Formula  Symmetry  Theory  States at the Fermi level [per eV per atom]
V  Fddd, no. 70  DFT-r2SCAN  1.21
NaAg2PtBr8  P2/m, no. 10  r²SCAN+rVV10  0.37